Computed values

compound & space group & functional & result \\
\hline
Co$_{8}$InB$_{15}$O$_{32}$ & P1 & r²SCAN+U & maximum on-site magnetic moment 2.65 μ_B; saturation magnetization 0.00 T; energy of the lowest non-ferromagnetic order relative to the ferromagnetic state -4.7 meV per magnetic atom \\
Ge4Se3S & Pmn21 & r²SCAN+rVV10 & E$_{f}$ -0.18 eV atom⁻¹ \\